Calculated properties

compound & symmetry & functional & result \\
\hline
CsK2PbCl5 & Immm, no. 71 & r²SCAN+rVV10 & electron density-of-states effective mass 2.2 mₑ; effective DOS Nc (T = 300 K) 7.9e+19 cm⁻³; energy separation to the next conduction band 0.53 eV; effective mass (holes) 0.66 mₑ; density of states effective mass of holes 2.5 mₑ; effective DOS Nv (T = 300 K) 1e+20 cm⁻³ \\
Pb2(CN2)Br2 & C2/m, no. 12 & r²SCAN+rVV10 & electron density-of-states effective mass 1.5 mₑ; effective DOS Nc (T = 300 K) 4.7e+19 cm⁻³; energy separation to the next conduction band 0.56 eV; effective mass (holes) 0.67 mₑ; density of states effective mass of holes 0.88 mₑ; effective DOS Nv (T = 300 K) 2.1e+19 cm⁻³ \\
Rb2KAsF6 & Fm-3m, no. 225 & r2SCAN & electron density-of-states effective mass 11 mₑ; effective DOS Nc (T = 300 K) 9.6e+20 cm⁻³; energy separation to the next conduction band 0.33 eV; effective mass (holes) 3.3 mₑ; density of states effective mass of holes 7.1 mₑ; effective DOS Nv (T = 300 K) 4.8e+20 cm⁻³ \\
Rb3Bi3UTe8 & R-3m, no. 166 & r²SCAN+rVV10 & electron density-of-states effective mass 3.3 mₑ; effective DOS Nc (T = 300 K) 1.5e+20 cm⁻³; energy separation to the next conduction band of the same spin 0.00 eV; effective mass (holes) 14 mₑ; density of states effective mass of holes 12 mₑ; effective DOS Nv (T = 300 K) 1.1e+21 cm⁻³ \\